formula  space group  method  result
(110)-oriented ReNb35N18 surface  Cm  r2SCAN  surface energy per unit area 3.03 J/m2
FeAgO2  Pna2_1  r2SCAN  largest local moment 3.53 μ_B; saturation magnetization 0.00 T; energy change from FM to the most stable non-FM ordering -393 meV per magnetic atom